## 21R-carborundum (R3m, rhombohedral), (10-11) face, top layer Si, then C, Si, C and Si, from the bulk band edges
hybrid DFT (HSE06) results
ionization potential: 6.24 eV
measured: SiC (phase not stated): ionisation energy 6.5 eV (approximate value)